r2SCAN+rVV10 gives one H2 molecule in hydrogenated amorphous silicon, with 10% H (modelled as H12Si108) (at one cell's bottleneck, centred 2.23 Å from the nearest atom of the undisturbed glass, closest contact H to Si 2.25 Å, at the transition state) (remark: a learned potential made the glass; for the intact gas, which may also react with the glass; the gas only turns or shifts at the saddle; the barrier is only a lower bound for its path) a highest harmonic normal-mode frequency of the gas species with the glass network fixed of 3830 cm-1, a 2nd highest harmonic frequency of the guest (host atoms fixed) of 870 cm-1, a harmonic vibrational frequency of the guest's 3rd highest mode with the glass atoms frozen of 530 cm-1 and a 4th highest guest harmonic frequency in the frozen-host approximation of 340 cm-1.
LAK on r2SCAN geometries gives a Zn atom (bonded to 4 O at 1.93 to 2.24 Å) in amorphous In-Ga-Zn-O (In:Ga:Zn = 1:3:6) (defect-free, quenched sample 1) (remark: such values missed their lab check; a learned potential made the glass) a ⁶⁷Zn quadrupole coupling C_Q (eQV_zz/h) of 36.9 MHz.